{"formula": "WSTe", "sg": "P-3m1", "case": "sheet, 3 layers", "xc": "LDA", "remark": "doubtful", "electron affinity [eV]": 4.94}
{"formula": "ordered Ni2Ge0.5Si0.5", "sg": "Pmn21, No. 31", "xc": "rev-vdW-DF2", "D(E) averaged from about 0.4 eV below to about 0.4 eV above EF [states/eV per atom]": 0.435}
{"formula": "CoMnV2(110) surface", "sg": "P4/mmm, No. 123", "case": "4.0 Å thick film", "xc": "vdW-DF-cx", "D(E) averaged from about 0.2 eV below to about 0.2 eV above EF [states/eV per atom]": 0.951, "maximum atom-resolved spin moment [μ_B]": 0.004}
{"formula": "inverse Heusler Mn2CoSi", "sg": "F-43m", "case": "(110) surface, 4.0 Å film", "xc": "LDA", "theoretical bandgap [eV]": 0.00}
{"formula": "B2NP", "sg": "R3m, No. 160", "xc": "HSE06@PBE", "theoretical bandgap [eV]": 0.98}
{"formula": "OsRu3GeSn3", "sg": "P1", "xc": "MACE-MPA-0 (machine-learned potential)", "K0 [GPa]": 153}
{"formula": "ordered Ga0.8Al0.2Sb(100) surface", "sg": "Imm2, No. 44", "case": "8.7 Å thick film", "xc": "revTPSS", "remark": "doubtful: it includes the strain energy of another functional's geometry", "surface energy σ [J/m2]": 0.51}
{"formula": "PbSSeSn(11-20) surface", "sg": "R3m, No. 160", "case": "8.4 Å thick film", "xc": "PET-OMAD-S (machine-learned potential)", "surface energy σ [J/m2]": 0.29}
{"formula": "orthorhombic molybdenum digermanide(010) surface", "case": "3.5 Å thick film", "xc": "r²SCAN", "ionization energy [eV]": 4.54}
{"formula": "AlB5N6", "sg": "Cm, No. 8", "case": "carbon at the nitrogen position (site 2 of 6), 1 in every 18 substituted", "xc": "r2SCAN+rVV10", "maximum atom-resolved spin moment [μ_B]": 0.271}
{"formula": "elemental bismuth", "case": "slab cut parallel to the (11-20) plane, ca. 12 Å thick, outermost bismuth exchanged for tin", "xc": "GGA-PBE", "D(E) averaged from about 0.2 eV below to about 0.2 eV above EF [states/eV per atom]": 0.615}
{"formula": "HfTa", "sg": "R-3m, No. 166", "xc": "r²SCAN", "D(E) averaged from about 0.2 eV below to about 0.2 eV above EF [states/eV per atom]": 1.218, "Fermi-surface average of vF [10⁵ m/s]": 5.324}
{"formula": "GaN3Sc2(010) surface", "sg": "Immm, No. 71", "case": "8.9 Å thick film", "xc": "revPBE", "electron affinity [eV]": 2.98}
{"formula": "As3Ga4In2P3", "sg": "P3m1, No. 156", "case": "magnesium at the indium position (next to 4 As), 1 in every 6 substituted", "xc": "PET-OMat-S (machine-learned potential)", "substitution energy [eV]": -0.36}
{"formula": "LiNaNbO6Sb", "sg": "R3, No. 146", "case": "molybdenum at the antimony position, 1 in every 4 substituted", "xc": "r²SCAN", "total magnetization of the cell [μ_B]": 1, "maximum atom-resolved spin moment [μ_B]": 0.401}
{"formula": "niobium oxydiiodide", "sg": "P1, No. 1", "case": "neutral vacant oxygen site, 32-atom supercell, referenced to the pure elements", "xc": "LDA", "remark": "doubtful: it includes the strain energy of another functional's geometry", "defect formation energy [eV]": 5.62}
{"formula": "Al2CuTi", "sg": "P4/mmm, No. 123", "xc": "GGA-PBEsol", "D(E) averaged from about 0.4 eV below to about 0.4 eV above EF [states/eV per atom]": 0.480}
{"formula": "h-magnesia", "case": "neutral vacant oxygen site, simulation box of 32 atoms", "xc": "PBE+D3(BJ)", "theoretical largest eigenvalue gap in the neighborhood of the Fermi level [eV]": 1.857, "theoretical E_LUMO − E_HOMO [eV]": 1.857, "experimental value": "undoped MgO (magnesia, Fm-3m): band gap 7.8 eV"}
{"formula": "ordered PtSe1.25Te0.75", "sg": "P3m1, No. 156", "case": "bismuth at the selenium position (site 3 of 5), dopant: Bi, 20%", "xc": "GGA-PBE", "D(E) averaged from about 0.4 eV below to about 0.4 eV above EF [states/eV per atom]": 0.353}
{"formula": "ordered Sn0.5Ge0.3Si0.2", "sg": "Cm, No. 8", "case": "indium at the tin position (next to 4 Sn), 1 in every 15 substituted", "xc": "r²SCAN", "D(E) averaged from about 0.4 eV below to about 0.4 eV above EF [states/eV per atom]": 0.106}
{"formula": "CrO2Pd", "sg": "C2/m, No. 12", "case": "neutral boron interstitial defect, 32-atom supercell, referenced to the pure elements", "xc": "GGA-PBE", "remark": "doubtful: it includes the strain energy of another functional's geometry", "defect formation energy [eV]": 2.27}
{"formula": "Co6Cu", "sg": "R-3m", "xc": "GGA-PBEsol", "a-axis length [angstrom]": 2.455, "unit cell dimension c [angstrom]": 42.37, "density ρ [g/cm³]": 9.394, "average distance from each atom to its closest neighbor [angstrom]": 2.427, "shortest interatomic distance d_min [angstrom]": 2.415}
{"formula": "ordered Cs1.5Rb0.5O", "sg": "R-3m, No. 166", "xc": "LDA", "ΔEf [eV per atom]": -1.14}
{"formula": "AlGaO3(11-20) surface", "sg": "R3c, No. 161", "case": "9.9 Å thick film", "xc": "PBE+D3", "ionization energy [eV]": 7.03}
{"formula": "AlGaN3Sc", "sg": "C2/c, No. 15", "xc": "r²SCAN", "remark": "doubtful: it includes the strain energy of another functional's geometry", "ΔEf [eV per atom]": -1.19}
{"formula": "CdI2-type magnesium dibromide", "case": "2D sheet, N = 2 layers", "xc": "r2SCAN+D3(BJ)", "ionization energy [eV]": 7.71}
{"formula": "CoIr", "sg": "P4/mmm, No. 123", "xc": "r²SCAN", "remark": "doubtful", "shear modulus (VRH average) [GPa]": 114.0, "E_Hill [GPa]": 270.4, "Voigt-Reuss-Hill Poisson ratio ν_VRH": 0.186, "longitudinal acoustic velocity (polycrystalline average) [km s⁻¹]": 4.288, "vt (polycrystal) [km s⁻¹]": 2.663, "ΘD (elastic) [K]": 372.0}
{"formula": "scheelite-type silver(I) perrhenate(001) surface", "case": "5.8 Å thick film", "xc": "PW91", "electron affinity [eV]": 4.97}
{"formula": "CuPt-type GaAs0.5Sb0.5", "xc": "GGA-PBEsol", "a-axis length [angstrom]": 4.177, "unit cell dimension c [angstrom]": 20.48, "density ρ [g/cm³]": 5.411, "average distance from each atom to its closest neighbor [angstrom]": 2.513, "shortest interatomic distance d_min [angstrom]": 2.464}
{"formula": "Cd4Te3Se", "sg": "P-43m", "xc": "rSCAN", "remark": "doubtful: it includes the strain energy of another functional's geometry", "ΔEf [eV per atom]": -0.59}
{"formula": "CuPt-ordered In0.5Ga0.5As(11-20) surface", "case": "10.4 Å thick film", "xc": "r²SCAN", "average distance from each atom to its closest neighbor [angstrom]": 2.488, "slab thickness d between the centres of the outermost atoms [angstrom]": 9.076, "shortest interatomic distance d_min [angstrom]": 2.426}
{"formula": "zinc-blende indium monobismuthide", "case": "tin at the indium position, 1 in every 16 substituted", "xc": "LDA", "D(E) averaged from about 0.4 eV below to about 0.4 eV above EF [states/eV per atom]": 0.158}